Simulation summary

NbPt6Sn (P4/mmm); r²SCAN; density of states within about 0.2 eV of the Fermi energy 0.597 states/eV per atom
MgCa (Pm-3m); GW (G0W0 from PBE); density of states within about 0.2 eV of the Fermi energy 0.819 states/eV per atom
IrRh6In (P4/mmm); HSE06 (remark: doubtful: the average over energy may be far from the value at the Fermi level itself, and can even change the other way); density of states within about 0.2 eV of the Fermi energy 0.558 states/eV per atom
PtNi4 (I4/m); WC; density of states within about 0.2 eV of the Fermi energy 1.478 states/eV per atom; electron spin polarization in an energy window around EF -72.46 %; largest local magnetic moment (spin contribution) 0.662 Bohr magnetons
HfTaSe4 (P-3m1), lattice parameters set to TaPtSe4 values; HSE06+D3(BJ); density of states within about 0.2 eV of the Fermi energy 0.312 states/eV per atom
Sc5Sb4S (Immm), under uniaxial strain of -2.4% in the [010] direction; r²SCAN; density of states within about 0.2 eV of the Fermi energy 0.256 states/eV per atom; E_strain 7.816 meV/atom; applied uniaxial stress (σ > 0 for tension) -4.434 GPa
L12 Pt3In, under uniaxial strain of +0.8% in the [110] direction; OFR2; density of states within about 0.2 eV of the Fermi energy 0.744 states/eV per atom; mean carrier speed at the Fermi energy 4.027 10⁵ m/s; E_strain 0.615 meV/atom; applied uniaxial stress (σ > 0 for tension) 1.523 GPa
Li2CaAsP (I4mm), lattice parameters set to Li2BaAsP values; r²SCAN; density of states within about 0.2 eV of the Fermi energy 0.068 states/eV per atom
PuCo2 (Fd-3m); optB86b-vdW (remark: doubtful: the run may have ended in a false, metastable or unconverged electronic or spin state); density of states within about 0.2 eV of the Fermi energy 3.229 states/eV per atom; largest local magnetic moment (spin contribution) 0.000 Bohr magnetons
GdNi2P2 (I4/mmm), under uniaxial strain of +1.6% in the [100] direction; HSE06; density of states within about 0.2 eV of the Fermi energy 0.224 states/eV per atom; electron spin polarization in an energy window around EF 4.40 %; largest local magnetic moment (spin contribution) 6.888 Bohr magnetons
Sr6AlInO2 (Fm-3m), biaxially strained by +1.5% in the (001) plane; PBEsol; density of states within about 0.2 eV of the Fermi energy 0.939 states/eV per atom; E_strain 1.234 meV/atom; half-trace of the in-plane stress tensor (compression negative) 0.616 GPa
MoPd7 (I4/mmm), -0.75% biaxial strain in the (100) plane; r2SCAN+SOC; density of states within about 0.2 eV of the Fermi energy 0.833 states/eV per atom
BaAl4 (I4/mmm), biaxially strained by -0.75% in the (001) plane; PBEsol; density of states within about 0.2 eV of the Fermi energy 0.267 states/eV per atom; E_strain 0.779 meV/atom; half-trace of the in-plane stress tensor (compression negative) -0.747 GPa
TaCo6Cu (P4/mmm), +3% uniaxial strain along [001]; PBEsol; density of states within about 0.2 eV of the Fermi energy 1.092 states/eV per atom; electron spin polarization in an energy window around EF -82.87 %; largest local magnetic moment (spin contribution) 1.674 Bohr magnetons; E_strain 5.780 meV/atom; applied uniaxial stress (σ > 0 for tension) 5.555 GPa
CoPt5Zn4 (P4/mmm), biaxially strained by +0.5% in the (001) plane; HSE06; density of states within about 0.2 eV of the Fermi energy 0.206 states/eV per atom; electron spin polarization in an energy window around EF -5.10 %; largest local magnetic moment (spin contribution) 2.461 Bohr magnetons
PtSi4 (Ccce); WC; density of states within about 0.2 eV of the Fermi energy 0.113 states/eV per atom